We ran r2SCAN + Landauer transport on Al replacing Ni at a (111) twin boundary in NiSi (MnP-type) (with 2.63 solute atoms per square nanometre) (remark: this method missed its lab check on pure metals' clean boundaries; the solute changed the boundary's structure; may not be converged) and found that its segregation-induced change in GB specific resistance is -0.23 fΩ m², its RA is 1.33 fΩ m², its average reflection probability R is 44.8 % and its ballistic Landauer conductance per unit area is 0.3380 ×10¹⁵ S/m².
When Os diffusing by the vacancy mechanism in CoSi₂ [Fm3̄m] (occupying the Co lattice site, associated with a missing Co atom) is calculated with DFT-r2SCAN (remark: this method missed its lab check; an upper bound), the extrinsic diffusion activation energy (fixed vacancy concentration) is 2.09 eV.
We ran PBEsol on r2SCAN+rVV10 geometries on a short-circuited NiSi₂(001)/AlN(0001)/NiSi₂(001) capacitor with a wurtzite film and Ni-terminated electrodes (8 cation planes thick, fluorite-type NiSi2 strained to fit the film, abrupt single-domain model, polarized from bottom to top, with one N vacancy in the outermost layer at the bottom interface, one per 75 Å², neutral cell) (remark: not checked against measurements; an electrode reconstructed) and found that its vacancy creation energy referred to N₂ at 0 K, with no correction is 2.75 eV.
When Hf-site Ga near the a-HfO₂/a-InGaZnO₄ interface (z = 5.9 Å into a-HfO₂ (z = 0 at interface 2), bonding neighbors: 7 O) is calculated with DFT-r2SCAN (remark: one site in one model; the glass itself may hold the carrier; involves a charge at which the stack's own anions bond to each other; the same calculation in HSE06 missed its lab check), the thermodynamic transition level ε(+1/-1) relative to the valence band maximum of amorphous InGaZnO₄ is 0.63 eV.
When an F atom (bonded to 3 La of the surface; F-surface La 2.51 to 2.62 Å; one of 2 alike) of reacted hexafluorobutadiene (split into 3 × F (on La) and C4F3 (on La and O)) on clean hexagonal La₂O₃(0001) (surface coverage 0.83 nm⁻²) is calculated with PBEsol ΔSCF on r2SCAN+rVV10 geometries (remark: its lab check passed, but had no case like this; other products may be lower; a little less sure, as it converged slowly), the F 1s binding energy (referenced to the vacuum level of the adsorbate-free surface, calibrated to one measured line) is 688.17 eV.
When interstitial O near the interface of orthorhombic Hf0.5Zr0.5O2(100) on amorphous SiO2 (1.6 Å into the orthorhombic Hf0.5Zr0.5O2 from interface 2, bonded to 2 Hf + 1 O + 1 Zr at charge +2, bonded to 1 Hf + 2 Zr at charge -2, Fermi level at the VBM of orthorhombic Hf0.5Zr0.5O2, against O2 molecules) is calculated with HISS (remark: one site in one model; not checked against measurements), the E_form(q = +1) is -0.56 eV and the E_form(q = 0) is 0.92 eV.
When a free-standing (-111) film of 6 cation layers cut from monoclinic (P21/c) ZrO2 (bare, doped with 1 N for O and 1 F for O per 44 Å² cell, dopants in the second cation layer) is calculated with r2SCAN+rVV10 (remark: this method missed its lab check), the segregation energy (mid-slab reference, negative values favourable) is -0.109 eV per N.
We ran PBEsol ΔSCF on r2SCAN+rVV10 geometries on an N atom (in NH; bonded to H, and to O of the surface; accepting an H bond from O) of reacted atomic N (turned into NH (with H from the slab, on O)) on α-cristobalite SiO2(101) with 4.9 single silanols per nm² (coverage 0.61 per nm²) (remark: not checked against measurements; other products may be lower; less sure, as electrons probably drifted into a level that the hole pulls down; about the mean of a spin-split line) and found that its N 1s core-level shift with respect to N bound to 3 H atoms in gaseous NH₃ is 1.23 eV.
When one cesium atom on free-standing monolayer 1H-MoTe₂ with one molybdenum vacancy is calculated with RPBE on r2SCAN+rVV10 geometries (remark: not checked against measurements; assumes that the spin changes freely), the energy barrier for passing through the monolayer from the landing site is 4.40 eV.
When WSSe bilayer undergoing AbA BcB → AbA CaC interlayer sliding, layers S-W-Se (lower) and Se-W-S (upper) counted from the bottom (at 1 GPa vertical pressure, sites listed from the bottom up, capitals for anions) is calculated with optB86b-vdW (remark: the same calculation in r2SCAN+rVV10 missed its lab check; sensitive to the choice of valence shells), the width of a shear stacking boundary according to the Frenkel-Kontorova model is 3.71 nm.
When an O atom (bonded to 2 Ga and 1 Zn; 3.96 Å from the defect) at interstitial H (charge +1; as a hydroxyl; nearest metals Ga at 2.4 Å, Zn at 2.6 Å, Ga at 2.7 Å, Zn at 2.9 Å and Ga at 3.1 Å) in a-Ga-Zn-O (cation ratio Ga:Zn = 1:1) is calculated with LAK on r2SCAN geometries (remark: such values missed their lab check; a learned potential made the glass), the ¹⁷O quadrupole coupling constant (C_Q) is 4.34 MHz.
We ran harmonic transition-state theory on RPBE//rev-vdW-DF2 on the reaction TaH2Cp2* → TaH2(Cp)* + (Cp)* on N-terminated ε-TaN(10-11) (remark: an adsorbate's ring lies on the surface, and has nearly left its metal) and found that its log₁₀ of the forward rate constant k_f (s⁻¹) at 200 °C is 12.8, its log₁₀ of the forward rate constant k_f (s⁻¹) at 300 °C is 12.9 and its log₁₀ of the forward rate constant k_f (s⁻¹) at 400 °C is 13.0.